First-principles data

1. thermal ALD cycle Mo(C₆H₆)₂ / purge / H₂ / purge for Mo on Mo(321), doses: 10 Pa for 2 s then 100 Pa for 10 s, with 5 s purges: a mean-field microkinetic model on optB88-vdW//rev-vdW-DF2 (worse than guessing on published processes) (remark: this model missed its lab check; every site acts as a step edge in the model; the precursor already loosens a ligand as it lands; the model has no sink for the precursor's carbon, so any that stays limits growth; saturation is unsure, as dense layers rebuild the surface; no growth of Mo, with solid MoC favoured; that may be false, as this functional puts deposition too far uphill; not yet steady) net Mo growth per cycle at 100 °C 0.0099 atoms/nm²